Computed values

compound	system	functional	remark	result
aqueous cleavage of the Si-H bond of SiH(NH2)2-H (a cluster model of hydrogen-rich nitride or polysilazane) by water	pure water, 3 explicit water molecules added, via the associative pathway	PBE0-D3(BJ)/SMD//B3LYP-D4	this method missed its lab check	G_rel of the reactant complex (RC) at 25 °C, with the infinitely separated reactants set to zero 8.7 kJ/mol; activation free energy ΔG‡ from the isolated reactants to TS1 at 25 °C (H transfer with formation of the Si-O bond) 64.4 kJ/mol; relative free energy ΔG of the adduct IM1 at 25 °C (separated reactants taken as zero) 43.3 kJ/mol; Gibbs free energy change from the separated reactants to the second intermediate, an adduct, at 25 °C -15.3 kJ/mol; Gibbs energy ΔG of transition state 3 (involving 2 hydrogen transfers) at 25 °C referenced to the reactants at infinite separation 9.8 kJ/mol; Gibbs free energy of the third intermediate (adduct) relative to the separated reactants at 25 °C -34.1 kJ/mol
F⁻-mediated splitting of Si(GeH3)(SiH3)(OH)-GeH3 (SiGe model cluster) at its Si–Ge bond under aqueous conditions	3 additional explicit water molecules, 1 M etchant, associative mechanism	ωB97M-V/SMD//B3LYP-D4	this method missed its lab check	G_rel of the reactant complex (RC) at 25 °C, with the infinitely separated reactants set to zero 21.2 kJ/mol; relative free energy ΔG of the adduct IM1 at 25 °C (separated reactants taken as zero) 29.3 kJ/mol; ΔG(separated reactants → Int2) at 25 °C, with the bond cleaved and a new substituent on the central atom 32.7 kJ/mol; Gibbs free energy of TS3 (H transfer) relative to the separated reactants at 25 °C 41.8 kJ/mol; ΔG(separated reactants → product complex) at 25 °C -40.5 kJ/mol
H3PO4-assisted aqueous hydrolysis of the B-N bond in the boron nitride cluster model B(NH2)2-NHB(NH2)2	3 additional explicit water molecules, 1 M etchant, associative mechanism	LC-ωPBE-D3(BJ)/SMD//B3LYP-D4	this method missed its lab check	G_rel of the reactant complex (RC) at 25 °C, with the infinitely separated reactants set to zero -3.7 kJ/mol; activation free energy ΔG‡ from the isolated reactants to TS1 at 25 °C (H transfer with formation of the B-O bond) 22.4 kJ/mol; relative free energy ΔG of the adduct IM1 at 25 °C (separated reactants taken as zero) -28.5 kJ/mol; ΔG of TS2 vs. separated reactants (H transfer, 25 °C) -29.7 kJ/mol; Gibbs free energy change from the separated reactants to the second intermediate, an adduct, at 25 °C -64.9 kJ/mol; Gibbs free energy of TS3 (H transfer) relative to the separated reactants at 25 °C -57.0 kJ/mol
HF-induced splitting of Ge(SiH3)(OH)F-SiH3 (SiGe model cluster) at its Ge–Si bond under aqueous conditions	3 additional explicit water molecules, 1 M etchant, associative mechanism	r2SCAN-D4/SMD//B3LYP-D4	this method missed its lab check	G_rel of the reactant complex (RC) at 25 °C, with the infinitely separated reactants set to zero 15.1 kJ/mol; relative free energy ΔG of the adduct IM1 at 25 °C (separated reactants taken as zero) 20.7 kJ/mol; Gibbs free energy of TS2 (Ge–Si bond cleavage) relative to the separated reactants at 25 °C 151.7 kJ/mol; ΔG(separated reactants → Int2) at 25 °C, with the bond cleaved and a new substituent on the central atom 138.8 kJ/mol; Gibbs energy ΔG of transition state 3 (involving 2 hydrogen transfers) at 25 °C referenced to the reactants at infinite separation 140.9 kJ/mol; ΔG(separated reactants → product complex) at 25 °C -12.1 kJ/mol
the aqueous cleavage of the Si-O bond of SiF-O at a corner of the cube Si8O12, whose other corners bear H (a cluster model of SiO2) by F⁻	3 further explicit waters, etchant at 1 mol/L, associative path	ωB97M-V/SMD//B3LYP-D4	this method missed its lab check	G_rel of the reactant complex (RC) at 25 °C, with the infinitely separated reactants set to zero 36.8 kJ/mol; activation free energy from the separated reactants to the first transition state (Si–F bond formation) at 25 °C 39.2 kJ/mol; Gibbs energy of the addition intermediate at 25 °C measured from the isolated reactants 17.1 kJ/mol; Gibbs free energy of TS2 (Si–O bond cleavage) relative to the separated reactants at 25 °C 66.0 kJ/mol; ΔG(separated reactants → product complex) at 25 °C 2.9 kJ/mol
F⁻-mediated splitting of Si(GeH3)(OH)2-GeH3 (SiGe model cluster) at its Si–Ge bond under aqueous conditions	4 additional explicit water molecules, 1 M etchant, associative mechanism	ωB97M-V/SMD//B3LYP-D4	this method missed its lab check	G_rel of the reactant complex (RC) at 25 °C, with the infinitely separated reactants set to zero 11.6 kJ/mol; activation free energy from the separated reactants to the first transition state (Si–F bond formation) at 25 °C 29.9 kJ/mol; relative free energy ΔG of the adduct IM1 at 25 °C (separated reactants taken as zero) 17.5 kJ/mol; Gibbs free energy of TS2 (Si–Ge bond cleavage) relative to the separated reactants at 25 °C 23.2 kJ/mol; ΔG(separated reactants → Int2) at 25 °C, with the bond cleaved and a new substituent on the central atom -1.0 kJ/mol; Gibbs free energy of TS3 (H transfer) relative to the separated reactants at 25 °C 14.5 kJ/mol
the aqueous oxidation of the Ge-Ge bond of Ge(OH)3-GeH3 (a cluster model of germanium) by H2O2 with HF	3 further explicit waters, etchant at 1 mol/L, its parts already together, multistep oxidation	PBE0-D3(BJ)/SMD//B3LYP-D4	this method missed its lab check	G_rel of the reactant complex (RC) at 25 °C, with the infinitely separated reactants set to zero 11.1 kJ/mol; G(TS1) − G(separated reactants), Ge-O forms, Ge-Ge breaks, 2 H transfers, 25 °C 84.6 kJ/mol; G(intermediate) − G(separated reactants) at 25 °C (bond cleaved, no new bond in its place) 60.3 kJ/mol; Gibbs energy of the second transition state relative to the separated reactants (Ge-O forms, O-O breaks and 3 H transfers, 25 °C) 122.9 kJ/mol; ΔG(separated reactants → product complex) at 25 °C -349.0 kJ/mol
the aqueous cleavage of the B-N bond of B(NH2)2-NHB(NH2)2 (a cluster model of boron nitride) by F⁻	3 further explicit waters, etchant at 1 mol/L, associative path	r2SCAN-D4/SMD//B3LYP-D4	this method missed its lab check	G_rel of the reactant complex (RC) at 25 °C, with the infinitely separated reactants set to zero 26.9 kJ/mol; activation free energy from the separated reactants to the first transition state (B–F bond formation) at 25 °C 93.2 kJ/mol; relative free energy ΔG of the adduct IM1 at 25 °C (separated reactants taken as zero) 73.0 kJ/mol; ΔG of TS2 vs. separated reactants (H transfer, 25 °C) 87.6 kJ/mol; Gibbs free energy change from the separated reactants to the second intermediate, an adduct, at 25 °C 91.7 kJ/mol; ΔG(separated reactants → B-N cleavage TS3) at 25 °C 110.0 kJ/mol
Zr–O bond cleavage in the zirconium silicate cluster model Zr(OH)3–OSi(OH)3 by aqueous H2O2 with the reagent's O–O bond left intact	3 extra explicit H2O, [etchant] = 1 M, incoming ligand coordinates to the metal first	ωB97M-V/C-PCM//B3LYP-D4	this method missed its lab check; includes the metal's uptake of water; the metal may hold too few waters; forms with a further bridge, which can be much lower, were left out	G_rel of the reactant complex (RC) at 25 °C, with the infinitely separated reactants set to zero -51.1 kJ/mol; Gibbs energy ΔG of transition state 3 (involving 2 hydrogen transfers) at 25 °C referenced to the reactants at infinite separation -52.5 kJ/mol
aqueous In(OH)2(H2O)-OIn(OH)2(H2O) + H2O2 reaction (In–O cleaved, etchant O–O bond preserved, In2O3 cluster model)	3 extra explicit H2O, [etchant] = 1 M, incoming ligand coordinates to the metal first	r2SCAN-D4/SMD//B3LYP-D4	this method missed its lab check; includes the metal's uptake of water; the metal may hold too few waters; forms with a further bridge, which can be much lower, were left out	G_rel of the reactant complex (RC) at 25 °C, with the infinitely separated reactants set to zero -60.6 kJ/mol; activation free energy ΔG‡ from the isolated reactants to TS1 at 25 °C (H transfer with formation of the In-O bond) -46.8 kJ/mol; free energy at 25 °C of the intermediate with the bond unbroken and a new non-aqua ligand on the metal centre, relative to the isolated reactants -69.8 kJ/mol; Gibbs free energy of TS2 (In–O bond cleavage) relative to the separated reactants at 25 °C -32.8 kJ/mol; ΔG(separated reactants → product complex) at 25 °C -43.5 kJ/mol
aqueous cleavage of the Si-O bond of SiF3-OAl(OH)3⁻ (a cluster model of a silicate of Al) by acid hydrolysis with H3O⁺	3 additional explicit water molecules, 1 M etchant, associative mechanism	ωB97M-V/C-PCM//B3LYP-D4	this method missed its lab check; includes the metal's uptake of water; the metal may hold too few waters; forms with a further bridge, which can be much lower, were left out	G_rel of the reactant complex (RC) at 25 °C, with the infinitely separated reactants set to zero -30.9 kJ/mol; activation free energy ΔG‡ from the isolated reactants to TS1 at 25 °C (H transfer with formation of the Si-O bond) 13.3 kJ/mol; relative free energy ΔG of the adduct IM1 at 25 °C (separated reactants taken as zero) -16.6 kJ/mol; ΔG of TS2 vs. separated reactants (H transfer, 25 °C) 19.8 kJ/mol; Gibbs free energy change from the separated reactants to the second intermediate, an adduct, at 25 °C -5.9 kJ/mol; ΔG(separated reactants → Si-O cleavage TS3) at 25 °C 11.6 kJ/mol
B(OH)2-OSi(OH)3 + F⁻ reaction in water (B-O cleavage, borosilicate glass cluster model)	6 additional explicit water molecules, 1 M etchant, associative mechanism	r2SCAN-D4/SMD//B3LYP-D4	this method missed its lab check	G_rel of the reactant complex (RC) at 25 °C, with the infinitely separated reactants set to zero -6.7 kJ/mol; activation free energy from the separated reactants to the first transition state (B–F bond formation) at 25 °C 18.3 kJ/mol; Gibbs energy of the addition intermediate at 25 °C measured from the isolated reactants -12.8 kJ/mol; Gibbs free energy of TS2 (B–O bond cleavage) relative to the separated reactants at 25 °C 37.8 kJ/mol; ΔG(separated reactants → product complex) at 25 °C -6.5 kJ/mol
aqueous Si-Cl bond breaking on post-halogen-etch Si (Si(SiH3)3-Cl cluster) with HF as the attacking species	1 extra explicit H2O, 1 M etchant, associative mechanism	PBE0-D3(BJ)/SMD//B3LYP-D4	this method missed its lab check	G_rel of the reactant complex (RC) at 25 °C, with the infinitely separated reactants set to zero 33.1 kJ/mol; Gibbs energy of the addition intermediate at 25 °C measured from the isolated reactants 52.4 kJ/mol; ΔG(separated reactants → product complex) at 25 °C 33.0 kJ/mol
Si–N bond scission by N(CH3)4⁺/OH⁻ in water for the Si(OH)3-NHSi(OH)3 cluster model of silicon nitride	1 M pre-complexed etchant, +3 explicit H2O, associative route	LC-ωPBE-D3(BJ)/SMD//B3LYP-D4	this method missed its lab check	G_rel of the reactant complex (RC) at 25 °C, with the infinitely separated reactants set to zero -26.9 kJ/mol; activation free energy ΔG‡ from the isolated reactants to TS1 at 25 °C (H transfer with formation of the Si-O bond) 14.3 kJ/mol; relative free energy ΔG of the adduct IM1 at 25 °C (separated reactants taken as zero) 5.7 kJ/mol; ΔG of TS2 vs. separated reactants (H transfer, 25 °C) 26.5 kJ/mol; Gibbs free energy change from the separated reactants to the second intermediate, an adduct, at 25 °C -23.8 kJ/mol; ΔG(separated reactants → Si-N cleavage TS3) at 25 °C -14.4 kJ/mol
hydrolysis of the Si–O bond in the SiO2 cluster model SiF3-OSi(OH)3 by H2O in aqueous solution	pure water, 4 explicit water molecules added, via the associative pathway	PBE0-D3(BJ)/SMD//B3LYP-D4	this method missed its lab check	G_rel of the reactant complex (RC) at 25 °C, with the infinitely separated reactants set to zero 9.1 kJ/mol; relative free energy ΔG of the adduct IM1 at 25 °C (separated reactants taken as zero) 4.7 kJ/mol; ΔG of TS2 vs. separated reactants (H transfer, 25 °C) 6.8 kJ/mol; Gibbs free energy change from the separated reactants to the second intermediate, an adduct, at 25 °C -1.3 kJ/mol; Gibbs free energy of TS3 (H transfer) relative to the separated reactants at 25 °C 24.8 kJ/mol; Gibbs free energy of the third intermediate (adduct) relative to the separated reactants at 25 °C 20.5 kJ/mol
the aqueous cleavage of the B-O bond of BF2-OSi(OH)3 (a cluster model of borosilicate glass) by two HF	3 further explicit waters, etchant at 1 mol/L, its parts already together, associative path	ωB97M-V/SMD//B3LYP-D4	this method missed its lab check	G_rel of the reactant complex (RC) at 25 °C, with the infinitely separated reactants set to zero 16.5 kJ/mol; ΔG_TS1 vs. isolated reactants (B–F bond making plus 3 H transfers, T = 25 °C) 16.6 kJ/mol; relative free energy ΔG of the adduct IM1 at 25 °C (separated reactants taken as zero) -36.1 kJ/mol; Gibbs free energy change from the separated reactants to the second intermediate, an adduct, at 25 °C -24.1 kJ/mol; ΔG(separated reactants → product complex) at 25 °C -59.9 kJ/mol
Si–Si bond rupture in aqueous medium with HF as the etching species (silicon represented by the cluster SiH(SiH3)2–SiH3)	no further explicit solvent waters, etchant at 1 M, direct pathway, no adduct	r2SCAN-D4/SMD//B3LYP-D4	this method missed its lab check	G_rel of the reactant complex (RC) at 25 °C, with the infinitely separated reactants set to zero 17.8 kJ/mol; relative free energy of the transition state with respect to the separated reactants, Si-F forms, Si-Si breaks and H transfers, 25 °C 176.2 kJ/mol; ΔG(separated reactants → product complex) at 25 °C -59.3 kJ/mol
the aqueous cleavage of the Ge-O bond of GeH3-OH by HF	3 further explicit waters, etchant at 1 mol/L, associative path	r2SCAN-D4/SMD//B3LYP-D4	this method missed its lab check	G_rel of the reactant complex (RC) at 25 °C, with the infinitely separated reactants set to zero 12.0 kJ/mol; ΔG(separated reactants → product complex) at 25 °C 13.6 kJ/mol
oxidation of the Ge–H bond in the SiGe cluster model GeH2(SiH3)–H by ClO⁻ in water	+3 explicit H2O, 1 M etchant, 1-step oxidation	ωB97M-V/SMD//B3LYP-D4	this method missed its lab check	G_rel of the reactant complex (RC) at 25 °C, with the infinitely separated reactants set to zero 31.2 kJ/mol; Gibbs energy of the transition state relative to the separated reactants (Ge-O forms, H-O forms, Ge-H breaks and O-Cl breaks, 25 °C) 133.1 kJ/mol; ΔG(separated reactants → product complex) at 25 °C -310.6 kJ/mol
Si-Si bond cleavage in SiH2(SiH3)-SiH3 (a cluster model of silicon) by F⁻ in aqueous solution	4 additional explicit water molecules, 1 M etchant, associative mechanism	PBE0-D3(BJ)/SMD//B3LYP-D4	this method missed its lab check	G_rel of the reactant complex (RC) at 25 °C, with the infinitely separated reactants set to zero 33.6 kJ/mol; activation free energy from the separated reactants to the first transition state (Si–F bond formation) at 25 °C 66.7 kJ/mol; relative free energy ΔG of the adduct IM1 at 25 °C (separated reactants taken as zero) 54.5 kJ/mol; Gibbs energy of the second transition state relative to the separated reactants (Si-O forms and Si-Si breaks, 25 °C) 111.5 kJ/mol; ΔG(separated reactants → Int2) at 25 °C, with the bond cleaved and a new substituent on the central atom 99.6 kJ/mol; Gibbs energy ΔG of transition state 3 (involving 2 hydrogen transfers) at 25 °C referenced to the reactants at infinite separation 109.3 kJ/mol
the aqueous cleavage of the Si-Si bond of Si(SiH3)(OH)2-SiH3 (a cluster model of silicon) by HF	1 further explicit water, etchant at 1 mol/L, associative path	r2SCAN-D4/SMD//B3LYP-D4	this method missed its lab check	G_rel of the reactant complex (RC) at 25 °C, with the infinitely separated reactants set to zero 15.5 kJ/mol; ΔG_TS1 vs. isolated reactants (Si–F bond making plus 2 H transfers, T = 25 °C) 66.1 kJ/mol; Gibbs energy of the addition intermediate at 25 °C measured from the isolated reactants 49.6 kJ/mol; Gibbs free energy of TS2 (Si–Si cleavage and H transfer) relative to the separated reactants at 25 °C 85.2 kJ/mol; ΔG(separated reactants → product complex) at 25 °C -112.6 kJ/mol
oxidative reaction between the ClO⁻ ion and the Si–H bond of Si(SiH3)2(OH)–H (a molecular model of silicon) in aqueous medium	reactants plus 3 explicit H2O, etchant conc. 1 M, multistep oxidative route	PBE0-D3(BJ)/SMD//B3LYP-D4	this method missed its lab check	G_rel of the reactant complex (RC) at 25 °C, with the infinitely separated reactants set to zero 12.9 kJ/mol; activation free energy from the separated reactants to the first transition state (Si–O bond formation) at 25 °C 35.8 kJ/mol; Gibbs energy of the addition intermediate at 25 °C measured from the isolated reactants 29.3 kJ/mol; Gibbs energy of the second transition state relative to the separated reactants, H–O forms, Si–H breaks and O–Cl breaks, 25 °C 54.8 kJ/mol; ΔG(separated reactants → product complex) at 25 °C -400.8 kJ/mol
aqueous oxidation of the Si-Si bond of Si(NH2)3-SiH3 (a cluster model of silicon-rich nitride) by H2O2	reactants plus 3 explicit H2O, etchant conc. 1 M, multistep oxidative route	DLPNO-CCSD(T)/CBS//B3LYP-D4 plus ωB97M-V/SMD solvation	this method missed its lab check	G_rel of the reactant complex (RC) at 25 °C, with the infinitely separated reactants set to zero 17.6 kJ/mol; activation free energy from the separated reactants to the first transition state (Si–O bond formation) at 25 °C 56.1 kJ/mol; Gibbs energy of the addition intermediate at 25 °C measured from the isolated reactants -5.2 kJ/mol; relative Gibbs energy of TS2 at 25 °C (forming Si–O, breaking Si–Si and O–O, separated reactants = 0) 25.5 kJ/mol; ΔG(separated reactants → product complex) at 25 °C -582.7 kJ/mol
Si-N hydrolysis step in acidic wet etching of SiCN (modeled by the Si(OH)3-N(CH3)SiH3 cluster) with aqueous H3O⁺	3 additional explicit water molecules, 1 M etchant, associative mechanism	ωB97M-V/C-PCM//B3LYP-D4	this method missed its lab check	G_rel of the reactant complex (RC) at 25 °C, with the infinitely separated reactants set to zero 8.2 kJ/mol; activation free energy from the separated reactants to the first transition state (Si–O bond formation) at 25 °C 16.0 kJ/mol; Gibbs energy of the addition intermediate at 25 °C measured from the isolated reactants 11.5 kJ/mol; ΔG(separated reactants → TS2) for Si–N bond cleavage with transfer of hydrogen at 25 °C 30.4 kJ/mol; ΔG(separated reactants → product complex) at 25 °C -56.9 kJ/mol
aqueous HF cleaving the Si-O bond of Si(C(CH3)3)(OH)2-OSiH3 (low-k film or silane monolayer, cluster model)	3 additional explicit water molecules, 1 M etchant, associative mechanism	ωB97M-V/SMD//B3LYP-D4	this method missed its lab check	G_rel of the reactant complex (RC) at 25 °C, with the infinitely separated reactants set to zero 20.3 kJ/mol; activation free energy ΔG‡ from the isolated reactants to TS1 at 25 °C (H transfer with formation of the Si-F bond) 76.0 kJ/mol; relative free energy ΔG of the adduct IM1 at 25 °C (separated reactants taken as zero) 69.8 kJ/mol; Gibbs free energy change from the separated reactants to the second intermediate, an adduct, at 25 °C 56.8 kJ/mol; ΔG(separated reactants → product complex) at 25 °C 7.8 kJ/mol
F⁻-mediated splitting of AlCl2(H2O)-OAl(OH)2(H2O) (Al2O3 model cluster) at its Al–O bond under aqueous conditions	3 extra explicit H2O, [etchant] = 1 M, incoming ligand coordinates to the metal first	ωB97M-V/C-PCM//B3LYP-D4	this method missed its lab check; includes the metal's uptake of water; the metal may hold too few waters; forms with a further bridge, which can be much lower, were left out	G_rel of the reactant complex (RC) at 25 °C, with the infinitely separated reactants set to zero -61.5 kJ/mol; activation free energy ΔG‡ from the isolated reactants to TS1 at 25 °C (H transfer with formation of the Al-F bond) -30.2 kJ/mol; free energy at 25 °C of the intermediate with the bond unbroken and a new non-aqua ligand on the metal centre, relative to the isolated reactants -103.3 kJ/mol; Gibbs free energy of TS2 (Al–O bond cleavage) relative to the separated reactants at 25 °C -47.1 kJ/mol; ΔG(separated reactants → product complex) at 25 °C -84.0 kJ/mol
aqueous oxidation of the Si-Sb bond of SiF3-SbH2 (a cluster model of antimony-doped silicon) by peracetic acid	reactants plus 3 explicit H2O, etchant conc. 1 M, multistep oxidative route	r2SCAN-D4/SMD//B3LYP-D4	this method missed its lab check	G_rel of the reactant complex (RC) at 25 °C, with the infinitely separated reactants set to zero 28.6 kJ/mol; activation free energy ΔG‡ from the isolated reactants to TS1 at 25 °C (H transfer with formation of the Si-O bond) 32.4 kJ/mol; Gibbs energy of the addition intermediate at 25 °C measured from the isolated reactants 12.8 kJ/mol; Gibbs energy of the second transition state relative to the separated reactants (Si-O forms, Sb-O forms, Si-Sb breaks, O-O breaks and H transfer, 25 °C) 0.4 kJ/mol; ΔG(separated reactants → product complex) at 25 °C -407.9 kJ/mol
the aqueous cleavage of the Ge-Ge bond of GeH3-GeH3 (a cluster model of germanium) by HF with H3O⁺	3 further explicit waters, etchant at 1 mol/L, its parts already together, direct path with no adduct	PBE0-D3(BJ)/SMD//B3LYP-D4	this method missed its lab check	G_rel of the reactant complex (RC) at 25 °C, with the infinitely separated reactants set to zero 28.1 kJ/mol; ΔG(separated reactants → product complex) at 25 °C 32.3 kJ/mol
aqueous oxidation of the Si-Si bond of Si(OH)3-SiH2PH2 (a cluster model of phosphorus-doped silicon) by HO2⁻	reactants plus 3 explicit H2O, etchant conc. 1 M, multistep oxidative route	LC-ωPBE-D3(BJ)/SMD//B3LYP-D4	this method missed its lab check	G_rel of the reactant complex (RC) at 25 °C, with the infinitely separated reactants set to zero -16.1 kJ/mol; activation free energy from the separated reactants to the first transition state (Si–O bond formation) at 25 °C 24.9 kJ/mol; Gibbs energy of the addition intermediate at 25 °C measured from the isolated reactants 9.0 kJ/mol; Gibbs free energy of TS2 (Si–O formation, Si–Si and O–O cleavage, H transfer) relative to the separated reactants at 25 °C 53.3 kJ/mol; ΔG(separated reactants → product complex) at 25 °C -549.2 kJ/mol
HF-induced splitting of In(OH)2(H2O)-AsH2 (InAs model cluster) at its In–As bond under aqueous conditions	no additional explicit waters, 1 M etchant, path with the incoming group binding the metal first	ωB97M-V/C-PCM//B3LYP-D4	this method missed its lab check; includes the metal's uptake of water; the metal may hold too few waters	G_rel of the reactant complex (RC) at 25 °C, with the infinitely separated reactants set to zero -22.6 kJ/mol; TS1 free energy relative to the separate reactants at 25 °C (2 H transfers) 89.5 kJ/mol; ΔG(INT1) relative to the separated reactants, bond intact and no new ligand but water on the metal, 25 °C 51.5 kJ/mol; ΔG_TS2 (In-F bond forming + H transfer, T = 25 °C, relative to the free reactants) 73.7 kJ/mol; free energy of intermediate 2, with the bond unbroken and a new non-aqua ligand on the metal centre, relative to the isolated reactants at 25 °C 23.6 kJ/mol; ΔG(separated reactants → product complex) at 25 °C 35.0 kJ/mol
H3PO4-induced splitting of Hf(OH)3-OHf(OH)3 (HfO2 model cluster) at its Hf–O bond under aqueous conditions	1 explicit waters added, 1 mol/L etchant, incoming group attaches to the metal first	PBE0-D3(BJ)/SMD//B3LYP-D4	this method missed its lab check; includes the metal's uptake of water; the metal may hold too few waters; forms with a further bridge, which can be much lower, were left out	G_rel of the reactant complex (RC) at 25 °C, with the infinitely separated reactants set to zero -52.2 kJ/mol; relative free energy ΔG of IM1 at 25 °C (bond still intact, new ligand other than water at the metal centre, separated reactants taken as zero) -96.7 kJ/mol; ΔG of TS2 vs. separated reactants (H transfer, 25 °C) -79.3 kJ/mol; free energy of intermediate 2, with the bond unbroken and a new non-aqua ligand on the metal centre, relative to the isolated reactants at 25 °C -92.7 kJ/mol; Gibbs energy ΔG of transition state 3 (hafnium–oxygen bond formation) at 25 °C with respect to the reactants at infinite separation -73.9 kJ/mol; Gibbs free energy of the third intermediate (bond intact, new non-water ligand on the metal) relative to the separated reactants at 25 °C -95.2 kJ/mol
aq. HO2⁻ oxidation of SiH(SiH3)2-SiH3 (Si-Si bond, Si cluster model)	etchant 1 mol dm⁻³, 1 additional explicit solvent water, stepwise oxidation	PBE0-D3(BJ)/SMD//B3LYP-D4	this method missed its lab check; with so few waters the separated reactants lie too high, so the etchant seems too reactive	G_rel of the reactant complex (RC) at 25 °C, with the infinitely separated reactants set to zero 35.0 kJ/mol; ΔG of the pre-cleavage intermediate measured from the separated reactants at 25 °C 8.2 kJ/mol; relative Gibbs energy of TS2 at 25 °C (forming Si–O, breaking Si–Si and O–O, separated reactants = 0) 24.0 kJ/mol; ΔG(separated reactants → product complex) at 25 °C -466.9 kJ/mol